Simulation summary

At the r2SCAN-D4//ωB97X-D3(BJ) level, gaseous Ir(CH3CH2O)F5 (remark: the doublet is spin-contaminated, so the true gap may be twice this; strong spin-orbit coupling is left out) shows an E(S = 1/2) − E(S = 3/2) of 38.4 kJ/mol.